B2 IrAl (Pm-3m), -0.5% biaxial strain in the (001) plane by PBEsol → Drude plasma energy (mean over directions) 4.346 eV, Drude plasma energy (in the basal plane) 4.273 eV, Drude plasma energy (along c) 4.488 eV, resistivity times mean free path, ρλ (mean over directions) 23.59 10⁻¹⁶ Ω m², resistivity times mean free path, ρλ (in the basal plane) 25.46 10⁻¹⁶ Ω m², resistivity times mean free path, ρλ (along c) 20.56 10⁻¹⁶ Ω m²
rhombohedral Sb (R-3m), at 0.5 GPa by LDA → Drude plasma energy (mean over directions) 2.683 eV, Drude plasma energy (in the basal plane) 2.994 eV, Drude plasma energy (along c) 1.915 eV, resistivity times mean free path, ρλ (mean over directions) 65.03 10⁻¹⁶ Ω m², resistivity times mean free path, ρλ (in the basal plane) 54.48 10⁻¹⁶ Ω m², resistivity times mean free path, ρλ (along c) 106.1 10⁻¹⁶ Ω m²